## SiH3(NMe2) adsorbed on α-cristobalite SiO2(101) with 4.9 OCH3 per nm², coverage 0.61 per nm², reacted: split into SiH3 (on O) and C3H9N (with CH3 from the surface, unbound), 1 Si-N bond opened
rev-vdW-DF2//r2SCAN+rVV10 results
remark: not checked against measurements; other products may be lower
reactive chemisorption energy, gas-phase reference (negative = exothermic): -1.53 eV

## acetic acid adsorbed on bare α-Al2O3(1-102), coverage 0.82 per nm², reacted: split into C2H3O2 (on Al) and H (on O), 1 O-H bond opened
ωB97M-V//r2SCAN+rVV10 results
remark: other products may be lower
reactive chemisorption energy, gas-phase reference (negative = exothermic): -3.15 eV

## NH₂ on a 2×2 GaAs(100) surface terminated in As dimers, one H per dimer, coverage 0.78 per nm², reacted: NH3 (with H from the surface, unbound)
r2SCAN+rVV10 results
remark: not checked against measurements; other products may be lower
reactive chemisorption energy, gas-phase reference (negative = exothermic): -2.05 eV

## hexafluoroacetylacetone (enol) adsorbed on bare β-Si3N4(0001), coverage 0.67 per nm², reacted: split into C5HO2F6 (on N and Si) and H (on N), 1 O-H bond opened
rev-vdW-DF2//r2SCAN+rVV10 results
remark: not checked against measurements; the surface is metastable, as it has a lower form; other products may be lower
reactive chemisorption energy, gas-phase reference (negative = exothermic): -7.31 eV

## acetic acid adsorbed on AlN(0001), with OH on three in four of the top Al atoms and H2O on the rest, coverage 1.00 per nm², reacted: split into C2H3O2 (on Al) and H (on O), 1 O-H bond opened
HSE06-D3//r2SCAN+rVV10 results
remark: not checked against measurements; the slab has an unscreened polarization field; the surface is metastable, as it has a lower form; other products may be lower
reactive chemisorption energy, gas-phase reference (negative = exothermic): -1.07 eV

## adsorbed SiH₂I₂ on bare Pd(111), coverage 0.95 per nm², reacted: split into SiH (on Pd), H (on Pd) and 2 × I (on Pd), 1 Si-H and 2 I-Si bonds opened
rev-vdW-DF2 results
remark: the same calculation in r2SCAN+rVV10 missed its lab check
reactive chemisorption energy, gas-phase reference (negative = exothermic): -4.91 eV

## hexafluorobutadiene adsorbed on bare MgO(100), coverage 0.71 per nm², reacted: split into C4F5 (on Mg and O) and F (on Mg), 1 C-F bond opened
r2SCAN+rVV10 results
remark: not checked against measurements; other products may be lower
reactive chemisorption energy, gas-phase reference (negative = exothermic): -2.98 eV

## ZnEt2 adsorbed on Ge(111), with one Cl on each top Ge atom, coverage 0.80 per nm², reacted: split into ZnC2H5Cl (with Cl from the surface, unbound) and C2H5 (on Ge), 1 Zn-C bond opened
r2SCAN+rVV10 results
remark: not checked against measurements; other products may be lower
reactive chemisorption energy, gas-phase reference (negative = exothermic): -1.54 eV